| Compound | Symmetry | System | lab value | Theory | Remark | Result |
|---|---|---|---|---|---|---|
| Pt2GeSi(100) surface | Pmma | 4.9 Å thick film | - | r2SCAN+rVV10 | doubtful: the k-mesh, or the interpolation on it, may be too coarse | work function 5.02 eV |
| Nb4NiPt3 intermetallic | Fmm2 | - | - | DFT (LDA) | - | density of states within about 0.4 eV of the Fermi level 0.897 states/eV per atom |
| Hg3Zn5S4Te4 | Pm | Cl substituting for Te (site 4 of 4), 1 in 8 | - | DFT-r2SCAN | - | substitution energy 0.07 eV |
| CaIn5O8 (calcium indium oxide) | F-43m | substitutional Zn impurity at the In site (4-fold site), 1 in every 20 substituted | - | optB88-vdW | doubtful: it includes the strain energy of another functional's geometry | substitution energy -0.58 eV |
| Au9In3BiSb2 (gold indium bismuth antimonide) | R3 | - | - | SevenNet-l3i5 (machine-learned potential) | - | volume 23.1 Å³/atom |
| Na3CoO2 (sodium cobalt oxide) | P42/mnm | (100)-oriented surface, 13.9 Å thick film | - | DFT (LDA) | doubtful: it includes the strain energy of another functional's geometry | surface energy 0.61 J/m2 |
| TlIn4I5 | Immm | - | - | DFT-PBEsol | doubtful | hole mass (harmonic mean over directions) 0.217 m_e |
| Sr2CaLaNi8 | R3m | - | - | DFT-r2SCAN | - | energy of formation -0.05 eV/atom |
| Ti8In intermetallic | I4/mmm | - | - | DFT-r2SCAN | - | lattice constant a 8.940 Å; lattice constant c 3.989 Å; density 5.186 g/cm³; mean distance to the nearest neighbour 2.842 Å; shortest distance between two atoms 2.806 Å |
| CsVS3 (cesium vanadium sulfide) | P-1 | (110)-oriented surface, 9.9 Å thick film | - | DFT (LDA) | - | density of states within about 0.2 eV of the Fermi level 0.304 states/eV per atom; spin polarisation near the Fermi level -1.21 %; largest spin moment on one atom 0.405 μB |
| inverse Heusler Fe2CoSi(110) surface | F-43m | 5.9 Å thick film | - | DFT-HSE06 | - | net moment 1.80 μB/atom |
| murdochite-type Mg6MnO8 | - | - | a = 8.381 Å (ordered defect rock salt, cubic) | DFT-r2SCAN | - | lattice constant a 8.363 Å |
| LaSc5Zn4 intermetallic | P4/mmm | (110)-oriented surface, 9.4 Å thick film | - | DFT-HSE06 | - | work function 3.61 eV |
| AuInSb (gold indium antimonide) | F-43m | - | - | optPBE-vdW | - | density of states within about 0.4 eV of the Fermi level 0.553 states/eV per atom |
| MgPt2Al | I4/mmm | (100) surface, 8.2 Å film | - | DFT-r2SCAN | - | surface energy 1.52 J/m2 |
| Pd8GaGe2 | Immm | (001) surface, 5.8 Å film | - | MS1 | - | work function 4.90 eV |
| LaAuS2 (lanthanum gold sulfide) | Pnnm | substitutional N impurity at the S site, 1 in every 16 substituted | - | WC | - | calculated widest gap near the Fermi level 1.544 eV; calculated gap between filled and empty levels 0.000 eV |
| BaCa3Pd intermetallic | P63/mmc | (10-10)-oriented surface, 14.1 Å thick film | - | DFT-r2SCAN | - | density of states within about 0.2 eV of the Fermi level 0.885 states/eV per atom |
| SrRhCoSi2 (strontium rhodium cobalt silicide) | I-4m2 | - | - | DFT-PBEsol | - | density of states within about 0.2 eV of the Fermi level 0.377 states/eV per atom; shear modulus (Hill average) 72.36 GPa; Young's modulus (Hill average) 174.5 GPa; elastic constant C11 218.2 GPa; elastic constant C12 87.84 GPa; elastic constant C13 59.98 GPa |
| face-centered cubic platinum(311) surface | - | 9.5 Å thick film | Pt (Fm-3m): mean surface energy 2.28 J/m² (polycrystal) | SevenNet-l3i5 (machine-learned potential) | - | surface energy 1.41 J/m2 |
| VSnPtS6 (vanadium tin platinum sulfide) | Cm | neutral vanadium self-interstitial, 27-atom cell, chemical potentials of the pure elements | - | HSE06+D3(BJ) | doubtful: it includes the strain energy of another functional's geometry | defect formation energy -4.67 eV |
| LiYMo3O8 (lithium yttrium molybdenum oxide) | P3m1 | neutral O vacancy (next to 1 Li), 26-atom cell, chemical potentials of the pure elements | - | DFT-r2SCAN | - | defect formation energy 5.64 eV |
| NbSn2 intermetallic | I4/mcm | (100)-oriented surface, 10.3 Å thick film | - | DFT-r2SCAN | - | mean distance to the nearest neighbour 2.882 Å; distance between the film's outermost nuclei 9.032 Å; shortest distance between two atoms 2.786 Å |
| Pd16Se7 | I-43m | - | - | SG4 | - | density of states within about 0.4 eV of the Fermi level 0.617 states/eV per atom |